Q: What does optB88-vdW give for Heusler Ni$_2$TiSn?
A: The total magnetic moment per atom is 0.00 μB per atom.

Q: What does OFR2 give for HfMo2 (space group Fd-3m)?
A: The total magnetic moment per atom is 0.00 μB per atom.

Q: What does r²SCAN+D4 give for Cr$_3$Ir (space group Pm$\bar{3}$n, No. 223) (remark: in its own antiferromagnetic order)?
A: The total magnetic moment per atom is 0.00 μB per atom.

Q: What does AM05 give for perovskite KCoF3 (space group Pm-3m) (remark: in its own antiferromagnetic order)?
A: The total magnetic moment per atom is 0.00 μB per atom.

Q: What does AM05 give for A15 Nb$_3$Ir?
A: The total magnetic moment per atom is 0.00 μB per atom.

Q: What does HSEsol give for α-VIr (space group Cmmm) (remark: in its own antiferromagnetic order)?
A: The total magnetic moment per atom is 0.00 μB per atom.

Task: estimate the HSEsol result for CeB$_6$ (cerium hexaboride) (space group Pm$\bar{3}$m, No. 221) (remark: in its own antiferromagnetic order).
Answer: total magnetic moment per atom 0.00 μB per atom

Q: What does revTPSS give for spinel cadmium chromium selenide?
A: The total magnetic moment per atom is 0.86 μB per atom.
In experiments on CdCr2Se4 (Fd-3m), the saturation moment per atom is 0.803 μB (spinel).